{"compound": "Al₃FeY", "space_group": "Pnma, no. 62", "method": "DFT (r2SCAN)", "logarithmic volume derivative of the magnetic moment": 1.42, "hydrostatic bulk modulus [GPa]": 87.6}
{"compound": "Tb (terbium)", "space_group": "P6₃/mmc, no. 194", "expt.": "Tb (α, hcp, P63/mmc): bulk modulus 39.9 GPa (isothermal)", "method": "DFT (r2SCAN)", "remark": "4f moments left out", "logarithmic volume derivative of the magnetic moment": 1.52, "hydrostatic bulk modulus [GPa]": 38.5}